{"compound": "diopside (calcium magnesium metasilicate)", "system": "+1% biaxial strain in the (001) plane", "method": "r2SCAN meta-GGA", "distance from oxygen to the furthest atom in its first coordination sphere [angstrom]": 1.687, "lattice strain Δd/d0 of the (001) planes [%]": -0.397}
{"compound": "ordered Ga₁.₅Al₀.₅O₃", "space_group": "Cm", "system": "-0.8% uniaxial strain along [010]", "method": "DFT (PBE)", "distance from oxygen to the furthest atom in its first coordination sphere [angstrom]": 2.088, "⟨ε⊥⟩ [%]": 0.199}